DFT results

formula & system & method & remark & result \\
\hline
clean ZrN(100) surface & ordered monolayer of the amine C6H7N (R-NH2 → RNH2*, R = phenyl) & BEEF-vdW on rev-vdW-DF2 geometries & this kind of calculation missed its lab check & surface density that minimises the energy per adsorbed molecule (3.18, 3.82 and 4.77 compared) 3.18 molecules/nm² \\
clean AlN(10-10) surface & ordered monolayer of the carboxylic acid C12H25NO2 (R-COOH → RCOO* + H*, R = 11-aminoundecyl, H* on a surface anion) & optB88-vdW on rev-vdW-DF2 geometries & this kind of calculation missed its lab check & surface density that minimises the energy per adsorbed molecule (2.59, 3.24 and 4.32 compared) 3.24 molecules/nm² \\
pristine (111) facet of Pt & ordered monolayer of the carboxylic acid C12H22O2 (R-COOH → RCOO* + ½ H2, R = undec-10-enyl) & r²SCAN+rVV10 on rev-vdW-DF2 geometries & this kind of calculation missed its lab check & surface density that minimises the energy per adsorbed molecule (3.75, 4.28 and 5 compared) 4.28 molecules/nm² \\
bare Co(0001) & ordered monolayer of the phosphonic acid C12H11O3P (R-PO(OH)2 → RPO3H* + ½ H2, R = biphenyl-4-yl) & BEEF-vdW on rev-vdW-DF2 geometries & this kind of calculation missed its lab check & surface density that minimises the energy per adsorbed molecule (3.17, 3.81 and 4.76 compared) 3.17 molecules/nm² \\
unpassivated (110) face of rutile-structured TiO2 & ordered monolayer of the carboxylic acid C5H10O2 (R-COOH → RCOO* + H*, R = butyl, H* on a surface anion) & rev-vdW-DF2 & this kind of calculation missed its lab check; sensitive to the slab's thickness; at one density or more, not every molecule is bonded to the surface; at one density or more, protons moved, so the layer isn't quite the equation's product & surface density that minimises the energy per adsorbed molecule (2.61, 3.49 and 5.23 compared) 2.61 molecules/nm² \\
unpassivated (110) face of rutile-structured SnO2 & ordered monolayer of the phosphonic acid C7H9O3P (R-PO(OH)2 → RPO3H* + H*, R = benzyl, H* on a surface anion) & rev-vdW-DF2 & this kind of calculation missed its lab check; sensitive to the slab's thickness; at one density or more, not every molecule is bonded to the surface; at one density or more, a proton has passed between the heads, so the equation gives their average form; at one density or more, protons moved, so the layer isn't quite the equation's product & surface density that minimises the energy per adsorbed molecule (2.33, 3.11 and 4.66 compared) 2.33 molecules/nm² \\
bare Ag(111) & ordered monolayer of the sulfonic acid C12H26O3S (R-SO3H → RSO3* + ½ H2, R = dodecyl) & r²SCAN+rVV10 on rev-vdW-DF2 geometries & this kind of calculation missed its lab check & surface density that minimises the energy per adsorbed molecule (3.47, 3.97 and 4.63 compared) 4.63 molecules/nm² \\
clean monoclinic HfO2(001) & ordered monolayer of the carboxylic acid C12H22O2 (R-COOH → RCOO* + H*, R = undec-10-enyl, H* on a surface anion) & optB88-vdW on rev-vdW-DF2 geometries & this kind of calculation missed its lab check; at one density or more, includes a rearrangement of the surface & packing density with the lower energy per molecule (2.53 vs. 3.79) 2.53 molecules/nm² \\